Task: estimate the PET-OMat-S (machine-learned potential) result for Ta₂NbV₃Mn₆ [Cmmm] (+1% biaxial strain parallel to (010)).
Answer: lowest optical phonon at the zone centre (negative if imaginary) 107.8 cm⁻¹

Task: estimate the DFT-LDA result for NiCuTe [F4̄3m].
Answer: lowest optical phonon at the zone centre (negative if imaginary) 130.4 cm⁻¹

Task: estimate the GGA-PBEsol result for CdHgZn₂Te₄ [P3m1].
Answer: formation energy -0.31 eV per atom

Task: estimate the PBE0 result for LiCuHgSnS₄ [I4̄].
Answer: calculated smallest direct gap 2.152 eV

Task: estimate the PET-OMAD-S+D3(BJ) (machine-learned potential) result for BaMgGeSe₄ [P4/nbm].
Answer: elastic constant C44 3.40 GPa, Poisson's ratio (Hill average) 0.349, longitudinal speed of sound in a polycrystal 2.937 km/s, transverse speed of sound in a polycrystal 1.416 km/s and elastic Debye temperature 155.8 K

Task: estimate the B3PW91 result for HgCu₂SiS₂Se₂ [Fmm2].
Answer: calculated band gap 1.62 eV

Task: estimate the DFT-LDA result for TiSi2-type RuAl₂ (-0.5% biaxial strain parallel to (100)).
Answer: energy relative to the unstrained cell 0.922 meV/atom and mean in-plane stress, positive in tension -2.130 GPa

Q: What does MACE-MPA-0 (machine-learned potential) give for cadmium nitride [P6₃/mmc]?
A: The volume is 16.8 Å³ per atom.

Task: estimate the TPSS result for WSi [P4/nmm].
Answer: calculated band gap 0.00 eV

Task: estimate the SevenNet-l3i5 (machine-learned potential) result for Sc4SnO8 [C2/m] (remark: without LO-TO splitting).
Answer: highest zone-center phonon 650 cm⁻¹

Task: estimate the HSEsol result for Pt₈NiPd [P4/m] (-0.8% biaxial strain parallel to (001)) (remark: doubtful).
Answer: volume 14.5 Å³ per atom

Q: What does HSE12 give for Pt₅Au [P4/mmm] (-2.4% biaxial strain parallel to (001)) (remark: doubtful)?
A: The energy relative to the unstrained cell is 7.199 meV/atom.

Task: estimate the HISS result for CsBa₂O₆At [R3̄] (in the RbBa₂O₆At lattice).
Answer: calculated band gap 4.31 eV

Task: estimate the OFR2 result for ZrPd₂Au [I4/mmm].
Answer: volume 16.4 Å³ per atom

Q: What does rSCAN give for Hf₂N₂O [I4/mmm]?
A: The calculated smallest direct gap is 2.669 eV.

Task: estimate the LDA+U result for TaBiV₂O₁₀ [Amm2] (in the TaNbV₂O₁₀ lattice).
Answer: calculated band gap 1.17 eV

Task: estimate the GGA-PBEsol result for KNaRbIrH₆ [F4̄3m] (remark: without LO-TO splitting).
Answer: highest zone-center phonon 2188 cm⁻¹

Task: estimate the HSEsol result for Ta2Nb4Mo3W3 [Cm].
Answer: calculated band gap 0.00 eV

Task: estimate the MACE-MPA-0 (machine-learned potential) result for Co₃PtN [Pm3̄m].
Answer: bulk modulus 243 GPa

Task: estimate the MS0 result for Na2AcYS4 [P2/m].
Answer: volume 25.0 Å³ per atom

Q: What does r2SCAN meta-GGA give for Sr₄La₂AlInO₂ [I4/mmm]?
A: The lowest optical phonon at the zone centre (negative if imaginary) is -32.82 cm⁻¹.

Task: estimate the GGA-PBEsol result for AgAuAl2O4 [P-6m2] (at 10 GPa).
Answer: calculated band gap 0.63 eV

Task: estimate the PET-OMat-S (machine-learned potential) result for ZrTaV4 [F-43m].
Answer: formation energy -0.01 eV per atom

Q: What does rVV10 give for GeSnS₃Te [P3m1]?
A: The density of states within about 0.2 eV of the Fermi level is 0.436 states/eV per atom.